Formula	System	Method	Remark	Result
a 4-atom Pd cluster on α-cristobalite SiO2(101) with 2.4 OSiMe3 and 2.4 OH per nm²	lowest form found, unreacted with the surface	r2SCAN+rVV10	this method missed its lab check; may include a change of the surface itself; an atom lies within the surface; this method wrongly makes the bulk metal magnetic	excess energy per atom relative to the bulk metal 1.96 eV
5-atom niobium cluster on an unsupported MoS2 monolayer with one out of 16 upper-layer S atoms missing	putative global minimum, unreacted with the surface	GGA-PBEsol	the same calculation in r2SCAN+rVV10 missed its lab check; rests on an intact structure that is metastable against reacting with the surface	excess energy per atom relative to the bulk metal 1.89 eV
cluster of 2 Al atoms on a single layer of 1T-SnS2	putative global minimum, unreacted with the surface	rev-vdW-DF2	the same calculation in r2SCAN+rVV10 missed its lab check; rests on an intact structure that is metastable against reacting with the surface	excess energy per atom relative to the bulk metal 0.64 eV; energy released per atom on forming the adsorbed cluster from free gas-phase atoms (positive if exothermic) 2.71 eV
2-atom iridium cluster on the (111) surface of silicon, each top Si atom capped by one H	putative global minimum, including any reaction with the surface	rev-vdW-DF2	the same calculation in r2SCAN+rVV10 missed its lab check; an atom lies within the surface; it reacts with the surface, and a lower structure may well be missing	excess energy per atom relative to the bulk metal 1.34 eV
cluster of 6 Pd atoms on Ti(0001)	putative global minimum, unreacted with the surface	r2SCAN+rVV10	this method missed its lab check; the slab's magnetism may be an artefact; this method wrongly makes the bulk metal magnetic	excess energy per atom relative to the bulk metal -0.83 eV